Simulation summary

1. La3ZrSb5 in P63/mcm: LDA formation energy -1.1 eV per atom
2. trigonal CsMo$_3$O$_8$ in P$\bar{3}$m1: r2SCAN+U formation energy -2.1 eV per atom
3. Na2UTcO6 in P21/c: r2SCAN+U formation energy -2.5 eV per atom
4. monoclinic sodium tetrafluoroferrate(III) in P2$_1$/c: r2SCAN+U formation energy -2.8 eV per atom
5. Bi3SbI2Br2 in Cm: r2SCAN+rVV10 formation energy -0.4 eV per atom
6. rhombohedral lead cobalt tungstate in R3: PBE formation energy -1.4 eV per atom
7. tetragonal Li$_2$MgS$_2$ in P4$_2$/mcm: r2SCAN formation energy -1.5 eV per atom
8. trigonal sodium lanthanum disulfide in P$\bar{3}$m1: r2SCAN+rVV10 formation energy -2.0 eV per atom
9. NiMn2Cr3O8 in R-3m: r2SCAN formation energy -2.1 eV per atom
10. triclinic Gd$_2$OsO$_7$ in P$\bar{1}$: r2SCAN formation energy -2.3 eV per atom
11. Cs5MnO4 in P-1: r2SCAN formation energy -1.4 eV per atom
12. tetragonal Fe$_6$Rh$_9$Sn$_5$ in I$\bar{4}$: PBE formation energy -0.2 eV per atom
13. tetragonal Li$_7$P$_5$ in I$\bar{4}$2m: r2SCAN formation energy -0.7 eV per atom
14. monoclinic Pd$_2$SeS$_2$Cl in C2/m: r2SCAN+rVV10 formation energy -0.4 eV per atom
15. Sc2MgAu4Al2 in Amm2, no spin: r2SCAN formation energy -0.7 eV per atom
16. α-phosphorus(V) nitride in C2/c: r2SCAN formation energy -0.4 eV per atom [observed: P3N5 (phase not stated): formation enthalpy = -70.4 kcal/mol (from red P)]
17. fluorite-type SnO2 in Fm-3m: HSE06 formation energy -1.4 eV per atom [observed: SnO2 (P42/mnm): formation enthalpy = -577.6 kJ/mol (298 K)]
18. hexagonal Li$_2$AlB$_2$ in P$\bar{6}$m2: PBE formation energy -0.1 eV per atom
19. Rb2AgAuBr6 in C2/m: HSEsol formation energy -1.0 eV per atom
20. cubic GdIr$_4$Sn in F$\bar{4}$3m: r2SCAN formation energy -0.3 eV per atom
21. hexagonal Sc$_3$Hf$_2$Si$_3$ in P6$_3$/mcm: r2SCAN formation energy -0.8 eV per atom
22. monoclinic Hf$_2$TeO$_6$ in C2/c: r2SCAN+rVV10 formation energy -2.9 eV per atom
23. trigonal rubidium iron molybdate in P$\bar{3}$: r2SCAN+U formation energy -2.0 eV per atom
24. calcium ferrite-type CaAl2O4 in Pnma: r2SCAN formation energy -3.3 eV per atom [observed: CaAl2O4 (P21/c): formation enthalpy = -2321.3 kJ/mol, or -3.4369 eV/atom (298 K)]
25. orthorhombic Na$_2$HgO$_2$ in Fddd: r2SCANh formation energy -1.1 eV per atom
26. GdV2B6 in P6/mmm: PBE formation energy -0.7 eV per atom
27. monoclinic BaHoFe$_4$O$_7$ in C2: r2SCAN+U formation energy -2.2 eV per atom
28. hexagonal TaNF in P$\bar{6}$m2: r2SCAN formation energy -2.1 eV per atom
29. Ca2Pt3O8 in R-3m: r2SCAN formation energy -1.5 eV per atom
30. orthorhombic RbNaTiO$_3$ in Cmcm: r2SCAN+rVV10 formation energy -2.7 eV per atom
31. trigonal EuMn$_2$P$_2$ in P$\bar{3}$m1: r2SCAN formation energy -1.0 eV per atom
32. tetragonal PtAgIn$_3$Al in P4/nmm: r2SCAN formation energy -0.4 eV per atom